- α-cristobalite SiO2(101) with 4.9 Si-H per nm², etch step (*O)3SiH + HF(g) + HF(g) → (*O)2SiHF + *OH + HF(g) (HF breaking the Si-O back bond, with a second HF as the proton's relay), periodic slab with a lateral area of 1.63 nm²: RPBE//r2SCAN+rVV10 (remark: not checked against measurements; a better way to the gas may need less) desorption energy E_des of the volatile product 0.16 eV